crystal  symmetry  system  functional  remark  average electron effective mass [m_e]  experiment
WMoSe2Te2  P-6m2  -  DFT (LDA)  doubtful  0.47  -
BaSrTi2O6  I4mm  -  DFT-PBE  -  0.64  -
MoAsF  R3m  +2.25% strain along [1-100], no Poisson relaxation  rVV10  doubtful  1.16  -
KAuF4  I4/mcm  -  PBE+D3(BJ)  -  3.12  -
Sc3C2Br  P-3m1  -  DFT-r2SCAN  -  0.50  -
Y2InGaO6  P-6m2  +3% biaxial strain in the (0001) plane, other dimensions held  DFT-PBEsol  -  0.36  -
Al3PAs2  P63mc  -  DFT-PBEsol  -  0.38  -
Pb3As2O8  C2  -  mBJ  doubtful  1.36  -
BaSrO2  R-3m  -4.5% biaxial strain in the (0001) plane  WC  -  0.51  -
NiO  R-3m  ε_biax = +3% in the (11-20) plane, all other strains zero  DFT-PBEsol  doubtful  0.93  -
SnSiO4  P21  -  mBJ  -  0.75  -
Ba2Al4AsP3  P21  -1.5% strain along [100], no Poisson relaxation  DFT-PBE  doubtful: the k-points may have missed a band edge, or a crossing of bands  0.54  -
LaOH  Fddd  P = 9 GPa  r2SCAN+SOC  -  0.53  -
ZrTiO4  P-4m2  P = 8 GPa  RPBE  doubtful  1.00  -
alpha-Si3N4  -  uniaxial strain ε = -1.2% along [0001]  DFT (LDA)  -  0.68  Si3N4 (amorphous): electron mass 0.5 m_e (film, approximate value)
CsKCl2  Cmcm  -  DFT-r2SCAN  -  0.46  -
AlBNAs  P-6m2  -  RPBE+D3  -  0.16  -
K2ZnSiH8  P3m1  -  r2SCAN+D3(BJ)  -  0.88  -
InSbSe3  R3m  +1.5% biaxial strain in the (0001) plane, other dimensions held  mBJ  -  0.23  -
Ga3Al2P2As3  Imm2  -  mBJ  doubtful  0.16  -
MnAl2Te4  I-42m  under +5.4% shear between [001] and [100]  DFT-PBEsol  -  0.72  -
Sr2TiPbO6  I4/m  -  vdW-DF2  -  0.38  -
SrPbZr2O6  Amm2  -  BLYP  -  0.72  -
SiO2  Ima2  (100) biaxial strain, ε = +1.5%  DFT-PBE  -  1.83  SiO2 (amorphous): electron mass 0.5 m_e (film, tunnelling effective mass, thermally grown thin oxide, Fowler-Nordheim tunnelling)